Simulation summary

crystal; symmetry; case; theory; remark; result
Cd6SSe2Te3; Pmm2; Sb substituting for Se, 1 in 4; r2SCAN+rVV10; doubtful: the moment doesn't fit the electron count, so bands are partly filled on this k-mesh; "net spin moment of the cell 0.778 μB; largest spin moment on one atom 0.239 μB"
MnGeN2; Pna21; Al substituting for Ge, 1 in 8; r²SCAN; doubtful; "net spin moment of the cell 0.001 μB; largest spin moment on one atom 3.977 μB"
Ca2H3Br; P-3m1; neutral Ca interstitial (Ca_i), calculated in a cell of 54 atoms; TASK; -; "net spin moment of the cell 2 μB; largest spin moment on one atom 0.357 μB"
Ruddlesden-Popper distrontium titanate; I4/mmm; H replacing O (HO) (next to 1 Ti), 1 out of 20; HSE06; doubtful; "net spin moment of the cell 0.500 μB; largest spin moment on one atom 0.103 μB"
YTl2GaI6; R3; neutral H in an interstitial position (H_i), calculated in a cell of 30 atoms; r²SCAN; -; "net spin moment of the cell 1 μB; largest spin moment on one atom 0.306 μB"
ordered Mg0.375Zn0.625S0.625Te0.375; P3m1; Sb replacing S (SbS) (site 5 of 5), 1 out of 15; mBEEF; doubtful: the moment doesn't fit the electron count, so bands are partly filled on this k-mesh; "net spin moment of the cell 0.750 μB; largest spin moment on one atom 0.161 μB"
Mg2GeSiO6; P21/c; neutral Ge vacancy, 40-atom cell; PBEsol; -; "net spin moment of the cell 4 μB; largest spin moment on one atom 0.408 μB"
β-indium monoselenide; -; Re dopant on a Se site, 6.25% Re-doped; rVV10; -; "net spin moment of the cell 3 μB; largest spin moment on one atom 2.094 μB"
Ba3Fe3Si2NbO14; P321; Ge replacing Si (GeSi), 1 out of 4; PBEsol; not the ground state; "net spin moment of the cell 30 μB; largest spin moment on one atom 3.682 μB"
Sr2CuP2O8; C2/m; neutral O vacancy (site 1 of 3), 26-atom cell; PBEsol+U; not the ground state; "net spin moment of the cell 2 μB; largest spin moment on one atom 0.632 μB"
FrRbMnF6; F-43m; neutral Fr vacancy (VFr), calculated in a cell of 36 atoms; r²SCAN; -; "net spin moment of the cell 11 μB; largest spin moment on one atom 2.410 μB"
KNa2LaCl6; R3; neutral Cl vacancy (VCl) (site 2 of 2), calculated in a cell of 30 atoms; PBEsol; -; "net spin moment of the cell 1 μB; largest spin moment on one atom 0.190 μB"
Zn4In4PO9; R3m; middle dopant–dopant configuration; PBEsol; -; "net spin moment of the cell 1.964 μB; largest spin moment on one atom 0.342 μB"
CsCaAt3; P63/mmc; Ba substituting for Cs, 1 in 6; r2SCAN+rVV10; doubtful: the moment doesn't fit the electron count, so bands are partly filled on this k-mesh; "net spin moment of the cell 0.750 μB; largest spin moment on one atom 0.337 μB"
ordered Mg0.5Cd0.25Zn0.25Te; I-42m; Sb replacing Cd (SbCd), 1 out of 4; r²SCAN; doubtful; "net spin moment of the cell 0.500 μB; largest spin moment on one atom 0.212 μB"
CsSrCO3F; Amm2; Na replacing Sr (NaSr), 1 out of 4; TASK; -; "net spin moment of the cell 0.999 μB; largest spin moment on one atom 0.108 μB"
BaSrBiAt; R3m; Na replacing Sr (NaSr), 1 out of 7; r²SCAN; -; "net spin moment of the cell 1 μB; largest spin moment on one atom 0.145 μB"
wurtzite zinc(II) selenide; P63mc; Sc replacing Zn (ScZn), 1 out of 24; PBEsol+SOC; doubtful: the moment doesn't fit the electron count, so bands are partly filled on this k-mesh; "net spin moment of the cell 0.727 μB; largest spin moment on one atom 0.425 μB; largest orbital moment on one atom, in size 0.018 μB"
ThNAt; P4/nmm; C substituting for N, 1 in 8; rVV10; -; "net spin moment of the cell 1 μB; largest spin moment on one atom 0.407 μB"
InGaS3; P61; Cl replacing S (ClS) (site 2 of 3), 1 out of 18; PBEsol; doubtful: the moment doesn't fit the electron count, so bands are partly filled on this k-mesh; "net spin moment of the cell 0.875 μB; largest spin moment on one atom 0.230 μB"
Ba3Fe3Si2TaO14; P321; neutral Si interstitial (Si_i), calculated in a cell of 46 atoms; HSE06; not the ground state; "net spin moment of the cell 26 μB; largest spin moment on one atom 4.007 μB"
SrBi2HfO6; R3; neutral Li in an interstitial position (Li_i), calculated in a cell of 30 atoms; r²SCAN; -; "net spin moment of the cell 1.001 μB; largest spin moment on one atom 0.389 μB"
Mg3Zn3Se4Te2; P3m1; Bi replacing Te (BiTe) (site 1 of 2), 1 out of 6; r²SCAN; doubtful: the moment doesn't fit the electron count, so bands are partly filled on this k-mesh; "net spin moment of the cell 0.556 μB; largest spin moment on one atom 0.120 μB"
GaPSSe3; P1; Cl replacing S (ClS), 1 out of 6; PBEsol; -; "net spin moment of the cell 1 μB; largest spin moment on one atom 0.203 μB"
LN-type zinc metatitanate; -; Hf replacing Zn (HfZn), 1 out of 8; PBEsol; -; "net spin moment of the cell 2 μB; largest spin moment on one atom 0.275 μB"
TiGeO4; P2/c; Sb replacing Ti (SbTi), 1 out of 4; SCAN0; doubtful; "net spin moment of the cell 0.000 μB; largest spin moment on one atom 0.001 μB"
ordered Ga0.5Al2.5N2P; Cm; Si replacing P (SiP) (site 2 of 2), 1 out of 8; PBEsol; doubtful; "net spin moment of the cell 0.333 μB; largest spin moment on one atom 0.067 μB"
Sr2OTe; P4/nmm; Bi replacing Te (BiTe), 1 out of 8; EV93; -; net spin moment of the cell 0.993 μB
Mg2TeCl2; R-3m; Sb substituting for Te, 14.3% Sb; HSE06+D3(BJ); doubtful; "net spin moment of the cell 0.000 μB; largest spin moment on one atom 0.000 μB"
CoAg4Al3; R3m; neutral Al-on-Ag antisite (site 1 of 4), 32-atom cell; PBEsol; doubtful; net spin moment of the cell 1.956 μB
CoNi3Cu2Al6; Amm2; neutral Cu-on-Ni antisite (CuNi) (site 1 of 3), calculated in a cell of 24 atoms; TM; doubtful; "net spin moment of the cell 1.006 μB; largest spin moment on one atom 0.548 μB"
CrAlSe3; Cmc21; neutral Cr interstitial, 30-atom cell; mBEEF; -; "net spin moment of the cell 24 μB; largest spin moment on one atom 3.994 μB"